Within r²SCAN, SrAu₆In₂Al₂ in C2/m is found to have an imaginary dielectric function ε2 (interband only) at 0.5 eV of 97, an imaginary dielectric function ε2 (interband only) at 0.75 eV of 65, an imaginary dielectric function ε2 (interband only) at 1 eV of 41, an imaginary dielectric function ε2 (interband only) at 1.25 eV of 37, an imaginary dielectric function ε2 (interband only) at 1.5 eV of 29 and an imaginary dielectric function ε2 (interband only) at 2 eV of 19.
Within r²SCAN+U, ScTi₂O₅ in Cc is found to have an elastic stiffness constant C11 of 280 GPa, an elastic stiffness constant C12 of 127 GPa, an elastic stiffness constant C13 of 142 GPa, an elastic stiffness constant C22 of 337 GPa, an elastic stiffness constant C23 of 117 GPa and an elastic stiffness constant C33 of 297 GPa.
Within r²SCAN+rVV10, Sr₃In₂Bi₃ in Cmcm is found to have a DOS-weighted average of E − EF over occupied Bi 6p states of -2.39 eV.
TlCu(CO₃)(OH) in P6₃/m was studied in r²SCAN+rVV10, where its bulk elastic modulus equals 33 GPa.
Sr2Pt3ZnGa4 in P-4m2 was studied in r²SCAN, where its reflectance at a wavelength of 450 nm equals 61 %, its reflectance at a wavelength of 550 nm equals 62 %, its reflectance at a wavelength of 633 nm equals 65 % and its reflectance at a wavelength of 650 nm equals 65 %.
Within r²SCAN+rVV10 shifted to the HSE06 gap, C₁₀H₁₁MnO₃ in P2₁/m is found to have a long-wavelength refractive index of 1.82, a high-frequency dielectric constant of 3.31, a n at 589 nm of 1.86, a Δn(λ → ∞) of 0.031, a 589 nm birefringence of 0.046 and a νd of 26.
Within r²SCAN, SrCuZn(PO₄)₂ in P1̄ is found to have an elastic stiffness constant C45 of 3.5 GPa, an elastic stiffness constant C46 of 3.2 GPa and an elastic stiffness constant C56 of 6.0 GPa.
Within r²SCAN+U+rVV10, CuPuBr₅ in C2/c is found to have a first-neighbor distance r(Cu–Br) of 2.40 Å and a first-neighbor distance r(Pu–Br) of 2.73 Å.
Within r²SCAN+rVV10, C₁₂H₁₀Br₂N₂Zn in P1̄ is found to have a N 2p orbital occupancy per atom of 3.7, an occupied N 2p band center relative to the valence band maximum of -4.53 eV, a H 1s orbital occupancy per atom of 0.7, an occupied H 1s band center relative to the valence band maximum of -5.66 eV, a Zn 3d orbital occupancy per atom of 10 and an occupied Zn 3d band center relative to the valence band maximum of -4.89 eV.
Within r²SCAN, Y₆NiSe₅ in C2/m is found to have a bulk elastic modulus of 67 GPa.
Within r²SCAN, ScHf₂Zn₃ in P4/mmm is found to have a bulk resistivity times mean free path along the axis where the product is largest of 22.2 ×10⁻¹⁶ Ω m².
Within r²SCAN, Ni₂TiSi in P6₃/mmc is found to have a density of states at the Fermi energy of 0.74 per eV per atom.